Computed values

Within r²SCAN+rVV10 shifted to the HSE06 gap, Rb5H4At (space group C2/m, No. 12) is found to have an onset of direct absorption at 1 per μm of 4.11 eV, a calculated onset above band gap of 0.20 eV, an onset of direct absorption at 10 per μm of 4.32 eV, a direct absorption at 589 nm of 0.00 per μm and an efficiency of an ideal solar cell 0.5 μm thick by direct absorption of 0.0 %.